Compound; Symmetry; Method; E_form [eV atom⁻¹]
CuV₅O₁₂; No. 5; r²SCAN; -2.37
CdIn₂GeAs₄; No. 121; HSE06+D3; -0.18